Simulation summary

Task: estimate the PBE+D3(BJ) result for Ga$_4$Al$_4$N$_7$As (Pm).
Answer: density of states within about 0.4 eV of the Fermi level 0.053 states/eV per atom

Task: estimate the r²SCAN result for thiospinel CuV$_2$S$_4$ ((110)-plane biaxial strain: -3%, cell clamped out of plane).
Answer: density of states within about 0.4 eV of the Fermi level 0.545 states/eV per atom, spin polarisation near the Fermi level 87.18 % and largest spin moment on one atom 1.509 μB

Q: What does revPBE give for VMo2N3 (P-6m2)?
A: The density of states within about 0.4 eV of the Fermi level is 0.491 states/eV per atom.

Task: estimate the PBE result for TaMoN$_2$ (P$\bar{6}$).
Answer: density of states within about 0.4 eV of the Fermi level 0.472 states/eV per atom

Q: What does PBE give for WVSe$_4$ (P2$_1$/c) (ISPIN = 1)?
A: The density of states within about 0.4 eV of the Fermi level is 0.801 states/eV per atom and the energy relative to the ferromagnetic start is 189.1 meV per V atom.

Task: estimate the r²SCAN result for HfNb$_2$TiO$_8$ (Pm) (at p = 2 GPa).
Answer: density of states within about 0.4 eV of the Fermi level 0.432 states/eV per atom

Q: What does PBEsol give for Mn2TiO4 (Fd-3m) (on the lattice of Fe2TiO4)?
A: The density of states within about 0.4 eV of the Fermi level is 0.268 states/eV per atom and the spin polarisation near the Fermi level is 16.80 %.

Task: estimate the SCAN result for Hf$_2$ZrNbO$_8$ (Pmm2) ((010) biaxial strain, ε = +2.4%) (remark: doubtful).
Answer: density of states within about 0.4 eV of the Fermi level 0.255 states/eV per atom